At the r2SCAN+U level, triclinic V$_{2}$FeNiLiO$_{8}$ in No. 2 (element: Li) shows an energy above hull (E$_{hull}$) of the Li-free host framework of 73 meV/atom.
According to r2SCAN+U, VLiSi$_{2}$O$_{6}$ clinopyroxene in No. 15 (element: Li) has an energy above hull (E$_{hull}$) of the Li-free host framework of 61 meV/atom.